| formula | space group | method | remark | elastic Debye temperature [K] |
|---|---|---|---|---|
| LiZrCu2Au2 | Imm2 | MACE-MPA-0 (machine-learned potential) | - | 243.3 |
| intermetallic W2Ru2Cu3Ni | No. 69 | PBEsol | - | 322.5 |
| CdCoO2 | P4/mmm | PET-OMat-S (machine-learned potential) | - | 390.0 |
| cesium rhodium selenide (CsRhSe2) | No. 164 | vdW-DF2 | - | 221.0 |
| titanium cobalt nickel germanide (Ti2Co3NiGe4) | No. 21 | PET-OMat-S (machine-learned potential) | - | 352.6 |
| Ga2Al2P3As | Cmm2 | HSE06 | - | 457.4 |
| TaPtGe | P21/m | HSE06 | - | 309.1 |
| Ag2InBS4 | No. 82 | PBEsol | - | 249.3 |
| barium strontium aluminum oxide (BaSrAl4O8) | No. 1 | r²SCAN | - | 466.0 |
| intermetallic Mn2CoZn | No. 216 | PBEsol | doubtful | 434.8 |
| copper manganese bismuth selenide (CuMnBiSe3) | No. 11 | PBEsol | not the ground state | 199.8 |
| intermetallic Ta6Mo5Co | No. 71 | PBEsol | - | 359.2 |
| potassium thallium bromide (K2TlBr3) | No. 71 | PBEsol | - | 139.7 |
| Ca4Cu2S5O | No. 12 | MACE-MPA-0 (machine-learned potential) | - | 350.6 |
| LaInZnSe3 | P21/m | PBEsol | - | 189.7 |
| ordered Sr2Al1.5Ga1.5 | No. 38 | PET-OMAD-S (machine-learned potential) | - | 268.4 |
| intermetallic Ca8PtIn2 | No. 12 | PBEsol | - | 215.5 |
| LaNi3Zn2 | Cmcm | PBEsol | - | 285.0 |
| intermetallic Ag5Au3 | No. 25 | MACE-MPA-0 (machine-learned potential) | - | 180.2 |
| Cs2As2P | No. 69 | PET-OMat-S (machine-learned potential) | - | 132.0 |
| Y3LuSi4 | Cm | r²SCAN | - | 418.1 |
| cesium potassium osmium fluoride (CsKOs2F12) | No. 166 | SevenNet-0 (machine-learned potential) | - | 152.8 |
| SrPdGa2Si | C2 | r²SCAN | - | 308.9 |
| tantalum iridium aluminum antimonide (Ta2Ir2AlSb) | No. 122 | PBEsol | - | 314.7 |